Simulation summary

1. amorphous InGaZnO4 of low density (4.75 g/cm³), O atom (bonded to 1 In and 3 Zn; 3.67 Å from the defect) at an O vacancy holding one H (charge +1; as H on metal; the missing O was bonded to 2 Ga and 1 Zn; nearest metals Zn at 2.0 Å, Ga at 2.5 Å, Ga at 3.3 Å, In at 3.6 Å and In at 3.7 Å): DFT (r2SCAN) (remark: not checked against measurements; a learned potential made the glass; includes a lasting rearrangement of the glass; without the cell's charged background, about 0.2 eV higher per unit of positive charge; with the core hole its sign may differ) initial-state O 1s binding-energy shift (relative to its element's mean in the defect-free film) 0.28 eV, initial-state O 1s binding-energy shift (relative to the same atom without the defect) 0.10 eV